rhombohedral Ba3SrMg2Te2O12 [R3m, No. 160]
functional: DFT-r2SCAN
highest infrared-active longitudinal optical mode frequency: 747 cm⁻¹